DFT results

According to DFT (r2SCAN), Ca4Au5Ge3 (Cm) has a shear modulus of elasticity of 34 GPa and a tensile modulus of 88 GPa.
According to hybrid DFT (HSE06), Mg5CdS6 (P31m) has a total magnetic moment per atom of 0.00 μB per atom.